Computed values

Q: What does rev-vdW-DF2 give for the reaction Ru(CH2CHCH2)2(cod)* + O* → Ru(CH2CHCH2)2* + cyclo[CH(O)CH2CH2CHCHCH2CH2CH]* on Ru(0001) (cod: 1,5-cyclooctadiene) (remark: this method missed its lab check; only an estimate, as no saddle converged)?
A: The activation barrier from the separately adsorbed reactants is 2.06 eV.

Q: What does rev-vdW-DF2 give for the reaction NH3* + F* → NH2* + HF* on Mo(321) (remark: this method missed its lab check)?
A: The activation barrier from the separately adsorbed reactants is 1.16 eV.

Task: estimate the rev-vdW-DF2 result for the reaction CH3C(O)O* + O* → CH2C(O)O* + OH* on the Rh(111) surface (remark: this method missed its lab check).
Answer: activation barrier from the separately adsorbed reactants 1.79 eV

Q: What does r2SCAN+rVV10//rev-vdW-DF2 give for the reaction CCHCH2CCCH2CH2CHO* + O* → CCHCH2CCCH2CH2CO* + OH* on the Ir(211) surface (remark: the same calculation in rev-vdW-DF2 missed its lab check)?
A: The activation barrier from the separately adsorbed reactants is 1.88 eV.